Computed values

r2SCAN+rVV10 gives the band of the Si-O stretch of OH bonded to Hf and Si (one mode per cell) at the reacting site after the step Hf-O-H* + HfCl4 → Hf-O-HfCl3* + HCl (earlier: HfCl4 binds at O-H and loses Cl as HCl, then H2O replaces the grafted group's Cl with OH, releasing HCl (three times)) on (101) surface of α-cristobalite SiO₂ with 4.9 Q³ silanols/nm² (1.6 nm² cell) (remark: not checked against measurements; the product may have lower forms; less sure, as it couples to atoms that were held) an infrared intensity per cell for polarization perpendicular to the surface of 6.4 km/mol.